- bare Cu(111) slab, surface Cu atom (bonded to 9 Cu, and to Si of the adsorbate; level with the adsorbate-free surface's top heavy atom; Cu-Cu 2.50 to 2.59 Å, Cu-adsorbate Si 2.57 Å) beside reacted SiH3(NiPr2) (split into C6H16NSi (on Cu) and H (on Cu)), adsorbate coverage of 1.14 per nm²: r²SCAN on r²SCAN+rVV10 geometries (remark: other products may be lower) initial-state Bader charge of Cu (no core hole) 0.01 e, q_Bader(Cu) with the core hole (hole charge included) 0.50 e
- Cu atom inserted into amorphous HfO2, in the -1 charge state, mean over the most stable site of each cell: r2SCAN (remark: a learned potential made the glass; charge or spin leaves the guest in some cells) atoms-in-molecules (AIM) charge on Cu 0.02 e, net spin magnetization 0 μB
- molybdenum monocarbide (MoC) (P-6m2), Cu interstitial migration: r2SCAN Bader charge on Cu at the saddle point -0.07 e, μ(Cu) at the transition state 0.0 μB, relaxation volume ΔV_rel at the transition state 14.0 Å³, d_min(Cu-C) at the TS 1.98 Å, d_min(Cu-Mo) at the TS 2.24 Å
- Cu atom inserted into amorphous Zn2SiO4, in the +1 charge state, mean over the most stable site of each cell: r2SCAN (remark: a learned potential made the glass) atoms-in-molecules (AIM) charge on Cu 0.69 e, net spin magnetization 0 μB
- niobium diboride (NbB2) (P6/mmm), Cu substitutional on Nb: r2SCAN partial charge on copper from Bader analysis 0.47 e, μ(Cu) 0.0 μB, defect relaxation volume -1.0 Å³, minimum Cu-B distance 2.18 Å, minimum Cu-Nb distance 2.68 Å
- Cu atom inserted into amorphous Ru72B28, atom relaxed after insertion at the largest voids, unweighted mean over sites: r2SCAN (remark: a learned potential made the glass) Cu Bader charge in the transition state for the lowest-barrier migration hop 0.10 e, volume assigned to copper by Bader partitioning at the transition state of the lowest-activation-energy hop 10.5 Å³, magnetic moment of Cu at the saddle point of the jump with the lowest migration barrier 0.0 μB, dNN(Cu) at the saddle point of the lowest-barrier hop 2.10 Å
- ditungsten nitride (W2N) (I41/amd), Cu interstitial migration: r2SCAN Bader charge of Cu in the lowest-energy configuration -0.78 e, magnetic moment of Cu in the lowest-energy state 0.0 μB, defect relaxation volume in the ground state 19.9 Å³, nearest copper-tungsten separation in the lowest-energy state 2.30 Å, nearest copper-nitrogen separation in the lowest-energy state 2.89 Å
- tungsten disilicide (WSi2) (I4/mmm), Cu_W at the (110) stacking fault, one half-crystal displaced by 1/4[1-11] relative to the other: r2SCAN Bader charge of Cu at the site nearest the fault plane 0.00 e, distance between copper and its closest atom, for Cu on the site nearest the fault plane 2.386 Å, copper Bader net charge away from the fault (bulk-like site) 0.07 e, shortest interatomic distance to Cu at a site far from the fault 2.604 Å, ΔV_rel at a site remote from the fault plane 0.2 Å³
- Cu2O (Pn-3m), N on O's site next to interstitial H, charge 0, atom: Cu with 1 N at 1.87 Å and 1 O at 1.88 Å, 1.9 Å from the defect: r2SCAN ground-state partial charge on copper from Bader analysis 0.53 e, defect-induced change in the Bader charge on copper -0.02 e
- an extra Cu atom in amorphous SiO2 with one OH group to six Si, charge -1, mean over cells' lowest sites: r2SCAN (remark: the glass is a bond-switching model) atoms-in-molecules (AIM) charge on Cu 0.48 e, net spin magnetization 0 μB
- TiTaN2 (I41/amd), vacancy-mediated Cu diffusion, ordered alloy, substitutional on the N site, paired with a N vacancy: r2SCAN Bader charge on Cu at the saddle point -0.85 e, μ(Cu) at the transition state 0.0 μB, relaxation volume ΔV_rel at the transition state 13.0 Å³, d_min(Cu-N) at the TS 1.85 Å, d_min(Cu-Ti) at the TS 2.33 Å, d_min(Cu-Ta) at the TS 2.35 Å
- diniobium nitride (Nb2N) (P-31m), vacancy-mediated Cu diffusion, Nb-site substitutional–vacancy pair, vacancy also on the Nb site: r2SCAN Bader charge of Cu in the lowest-energy configuration 0.13 e, magnetic moment of Cu in the lowest-energy state 0.0 μB, defect relaxation volume in the ground state -6.9 Å³, nearest copper-nitrogen separation in the lowest-energy state 2.13 Å
- zinc oxide (ZnO) (P63mc), interstitial Cu atom at the (11-20) PSF, R = 1/2[1-101], q = +1: r2SCAN Bader charge on Cu at the most stable fault site 0.58 e, shortest interatomic distance from Cu at its lowest-energy position in the fault 1.865 Å, copper Bader net charge away from the fault (bulk-like site) 0.58 e, shortest interatomic distance to Cu at a site far from the fault 1.798 Å
- nickel monosilicide (NiSi) (Pnma), vacancy-mediated Cu diffusion, Si sublattice, paired with V_Si, lattice parameters b < a < c: r2SCAN Bader charge on Cu at the saddle point -0.04 e, μ(Cu) at the transition state 0.0 μB, relaxation volume ΔV_rel at the transition state -1.1 Å³, d_min(Cu-Si) at the TS 2.22 Å, d_min(Cu-Ni) at the TS 2.34 Å
- Cu atom inserted into amorphous La2Hf2O7, defect charge 0, ensemble average over cells: r2SCAN (remark: a learned potential made the glass; charge or spin leaves the guest in some cells) Bader charge of Cu in the initial state of the migration 0.38 e, net spin moment at the start of migration 1 μB, minimum Cu–neighbour separation at the beginning of the migration path 1.96 Å, strain energy of the glass in the initial state of migration 1.19 eV
- tantalum diboride (TaB2) (P6/mmm), vacancy-mediated Cu diffusion, Ta-site substitutional–vacancy pair, vacancy also on the Ta site: r2SCAN Bader charge on Cu at the saddle point 0.24 e, μ(Cu) at the transition state 0.0 μB, relaxation volume ΔV_rel at the transition state 1.7 Å³, d_min(Cu-B) at the TS 2.09 Å, d_min(Cu-Ta) at the TS 2.61 Å